Calculations on ZrCl3 [C2/m] with r2SCAN+rVV10 yield a bulk modulus of 21 GPa.

Calculations on PbCuScSe3 [Cmcm, orthorhombic] with r2SCAN yield a nearest neighbours (Cu–Se) of 2.41 Å, a nearest neighbours (Sc–Se) of 2.74 Å and a nearest neighbours (Pb–Se) of 3.13 Å.

Calculations on In2GaSe4 [I-42m] with r2SCAN+rVV10 yield an interband ε2 (0.5 eV) of 1.1, an interband ε2 (0.75 eV) of 0.76, an interband ε2 (1 eV) of 0.73, an interband ε2 (1.25 eV) of 0.92, an interband ε2 (1.5 eV) of 1.6 and an interband ε2 (2 eV) of 0.91.

With r2SCAN+SOC, we obtain for NaMg4P3 [R-3m, rhombohedral] a valence spin splitting of 0.00 meV, a valence spin splitting coefficient α of 0.00 eV Å, a conduction spin splitting of 0.00 meV and a conduction spin splitting coefficient α of 0.00 eV Å.

With r2SCAN+U, we obtain for Fr2LiMnO4 [Cmc21] a mean spins with what they induce (Mn) of 2 μB.

Calculations on NaH [Fm-3m] with r2SCAN yield a shear modulus of 21.6 GPa, a Young's modulus of 50.1 GPa, a Poisson ratio of 0.16, a density of 1.45 g/cm³, a hydrostatic bulk modulus of 24.4 GPa and a universal anisotropy index of 0.07. Experiment gives it a density of 1.36 g/cm³ (rock-salt) and a bulk modulus of 19 GPa (NaCl).

Calculations on Nd2NCl3 [Pbcn] with r2SCAN yield a distance to the next valence band of 0.00 eV.

With r2SCAN+rVV10, we obtain for CsRb2PuI8 [P2/m, monoclinic] a magnetic moment of 0.0 μB/atom.

Calculations on CaFe2Cl8 [C2/c, monoclinic] with r2SCAN+U+rVV10 yield an electron density of states mass of 22 m_e, an effective density of conduction states at 300 K of 2.6e+21 per cm³, a distance to the next conduction band of its spin of 0.00 eV, a hole mass of 8.3 m_e, a hole density of states mass of 6.4 m_e and an effective density of valence states at 300 K of 4.1e+20 per cm³.

With r2SCAN+rVV10, we obtain for C7H7NO3S [P-1] a gap slope with pressure of -111 meV/GPa, a calculated gap slope with log volume of 1.54 eV, a calculated least direct gap slope with log volume of 1.42 eV and a hydrostatic bulk modulus of 13.9 GPa.

Calculations on NbSb3(PO4)6 [R3, rhombohedral] with r2SCAN yield an energy above hull of 2 meV/atom, a cohesive energy of 5.18 eV/atom, a density of 3.62 g/cm³ and a formation energy with spin-orbit coupling of -2.157 eV/atom.

With r2SCAN+rVV10, we obtain for YInSn2Cl8 [P-1, triclinic] a mean Bader charge (Y) of 2.18 e, a mean Bader charge (In) of 0.83 e, a mean Bader charge (Sn) of 1.35 e and a mean Bader charge (Cl) of -0.71 e.